First-principles data

crystal; space group; case; functional; remark; result
Ta₂AgCl₁₂; P-1; -; BEEF-vdW; doubtful: the average over energy may be far from the value at the Fermi level itself, and can even change the other way; average DOS within approximately ±0.4 eV of the Fermi level 0.238 states/eV per atom
KAgSiF₆; P312; -; DFT-PBEsol; -; bulk modulus K 26 GPa
Rb₂YSbTe₄; P2/m; lattice parameters set to K₂YSbTe₄ values; DFT (r2SCAN); -; static dielectric constant ε_0 26.3
AgPdSn; R-3m; -; DFT-PBEsol; -; "minimum optical phonon frequency ω_min at the Γ point (imaginary modes negative) 52.75 cm-1; phonon-limited basal-plane resistivity at 300 K 10.34 μΩ cm; phonon contribution to the c-axis resistivity at 300 K 25.44 μΩ cm; EPC constant λ 0.409; electron MFP at 300 K 9.574 nm"
ordered Ba₀.₅Ca₀.₅ZnGe; Imm2; -; SOGGA; -; V/N 23.9 A^3/atom
HgHfCl₆; R-3; -; r2SCAN0; -; calculated smallest valence-to-conduction band gap at the same k-point 4.462 eV
CaInO₆I; P312; -; hybrid DFT (HSE06); -; minimum optical phonon frequency ω_min at the Γ point (imaginary modes negative) 102.7 cm-1
In₂Al₅P₃As₄; R3m; -; r2SCAN+D3(BJ); -; electron effective mass m* 0.34 m_e
LiZnAs; P4/nmm; -; DFT-PBEsol; -; θ_D from elastic constants 272.9 K
NbRhCoNi₃; R3m; -; DFT-PBEsol; not the ground state; bulk modulus K 241 GPa
Hf3Ta3Sn2; R32; -; HSEsol; -; "average DOS within approximately ±0.4 eV of the Fermi level 0.757 states/eV per atom; highest Γ-point phonon frequency of the simulation cell 213.0 cm-1"
In₃PAsSb; P3m1; -; r2SCAN+SOC; -; formation energy -0.30 eV per atom
InGa₃PBi₃; Pmm2; -; hybrid DFT (HSE06); -; formation energy -0.06 eV per atom
SrYSi; P4/nmm; -; MACE-MPA-0 (machine-learned potential); without LO-TO splitting; highest Γ-point phonon frequency 201 cm-1
ordered Ge₀.₅Si₀.₅HfSb; P-4m2; -; r2SCAN+D3(BJ); -; formation energy -0.56 eV per atom
L12 Pt₃Cd; -; -; MACE-MPA-0 (machine-learned potential); without LO-TO splitting; highest Γ-point phonon frequency 172 cm-1
WCo₃Al₂; P4/mmm; (001) in-plane biaxial strain of +1.5%; hybrid DFT (HSE06); -; minimum optical phonon frequency ω_min at the Γ point (imaginary modes negative) 119.1 cm-1
Ga₃Sb₂; P-3m1; -; SCAN; -; formation energy 0.07 eV per atom
Hf₄Al; I4/m; -; DFT (r2SCAN); -; "average DOS within approximately ±0.2 eV of the Fermi level 1.106 states/eV per atom; ħω_p (directional average) 3.371 eV; intraband plasma frequency ω_p (E ∥ ab) 3.460 eV; Drude ħω_p (c-axis component) 3.185 eV; direction-averaged ρλ 12.49 10⁻¹⁶ Ω m²; resistivity–mean free path product in the basal plane 11.97 10⁻¹⁶ Ω m²"
TiAl₂Si₂; P-3m1; -; DFT (r2SCAN); doubtful; ρλ product along [001] 85.88 10⁻¹⁶ Ω m²
Cd₂InBi; P4/mmm; -; HSE12s; -; calculated energy band gap 0.00 eV
ZrSn₃S₇Se; P3m1; -; PET-MAD-S 1.6+D3(BJ) (machine-learned potential); -; bulk modulus K 39 GPa
AgNaSn₂Cl₆; R3; -; PET-MAD-S 1.6 (machine-learned potential); without LO-TO splitting; highest Γ-point phonon frequency 261 cm-1
2H-CuAlO₂; P6₃/mmc; -3.6% (11-20) biaxial strain, out-of-plane dimension fixed; hybrid DFT (HSE06); -; calculated smallest valence-to-conduction band gap at the same k-point 3.829 eV